Simulation summary

Within hybrid DFT (HSE06), a Co_La center in A-type La2O3 (charge +3, spin 5/2, about Cs symmetry, nucleus: La with 7 O at 2.34 to 2.72 Å, 3.99 Å from the atom with the most spin, mean of 2 alike) (remark: hardly checked against measurements for such a metal; a lower, rearranged state exists; the isotropic part lacks core polarization) is found to have a ¹³⁹La isotropic hyperfine coupling constant of 3.48 MHz and an anisotropic ¹³⁹La hyperfine coupling constant b (A∥ = a + 2b) of 1.02 MHz.